[RPBE] Al-terminated θ-CuAl2(001)/O-terminated α-quartz SiO2(0001) coincidence interface with Cl on the Cu site, 1.08 nm² of interface per solute atom, surface cell ratio 3:5, relative rotation 15°, residual SiO2 strain 3.5% / -0.4% (remark: not checked against measurements; an idealized interface, with no sites tried inside the SiO2; the partner has distorted; a lower structure may exist; the solute relaxes over 1 Å off that site): segregation energy from its most stable form, off the lattice sites beside an empty Cu site, in bulk CuAl2 (negative if bound) (most stable site) = -2.95 eV